Formula & Symmetry & System & Functional & Remark & Result \\
\hline
F out-diffusion at Si-terminated IrSi(011) & - & axes b < a < c, weakest-bound atom of a 5.1 F atoms/nm² adlayer (4 per cell), rest left on the surface, from its most stable site within 2.15 Å below the surface to its most stable surface site & RPBE on rescaled rev-vdW-DF2 geometries & not checked against measurements; a host atom moved far off its site; a lower route may have been missed & E$_a$ (overall, without ZPE) 1.62 eV \\
TiC & Fm$\bar{3}$m & Bi impurity, chemical potentials bounded by the elemental phases or spontaneous vacancy formation, competing compounds not considered & optB86b-vdW on r2SCAN geometries & the same calculation in r2SCAN missed its lab check; this route is in doubt & equilibrium activation energy for diffusion by the Ti vacancy mechanism, relative to its most stable site (Ti-rich limit) 8.88 eV; C-rich equilibrium activation enthalpy of diffusion via V_Ti, with its most stable site as the zero of energy 6.64 eV \\
alpha-Al$_2$O$_3$ & R$\bar{3}$c & Pd dopant on an Al site (Pd$_{Al}$), charge -1, spin 1, about C3 symmetry, nucleus: Al with 6 O at 1.84 to 2.01 Å, 2.8 Å from the atom with the most spin, mean of 3 alike & PBEsol on HSE06 geometries & - & ²⁷Al quadrupolar coupling constant -1.65 MHz; N↑ − N↓ in the atom's Voronoi cell -0.002 electrons \\
pristine GaN (10$\bar{1}$0) facet & - & C atom (in C6H16NSi; bonded to 3 H and C; C-C 1.54 Å; one of 3 alike) of reacted SiH3(NiPr2) (split into C6H16NSi (on Ga and N) and H (on Ga)), adsorbed at an areal density of 1.01/nm² & r2SCAN ΔSCF on r2SCAN+rVV10 geometries & not checked against measurements; other products may be lower & C 1s core-level shift (CLS) from the line of C with bonds to 3 H and to C in gas-phase SiH$_3$(NiPr$_2$) 0.19 eV; initial-state contribution to the C 1s core-level shift relative to C bonded to 3 H and C in gas-phase SiH$_3$(NiPr$_2$) 1.29 eV; core-hole screening contribution to the C 1s binding energy shift with respect to C bound to 3 H and another C in gaseous SiH$_3$(NiPr$_2$) -1.10 eV \\